At the DFT (r2SCAN) level, BaMn2Sb2O8 [R-3] shows a net magnetization of 0.00 μB per atom.
At the AM05 level, CoNi<sub>2</sub>Pd<sub>2</sub> [#160] (in the CoNi<sub>2</sub>Cu<sub>2</sub> lattice) shows a net magnetization of 0.71 μB per atom.
At the PBE+U level, CaCoBO<sub>4</sub> [#37] shows a net magnetization of 0.00 μB per atom.
At the WC level, CdCu2O3 [P3m1] shows a net magnetization of 0.06 μB per atom.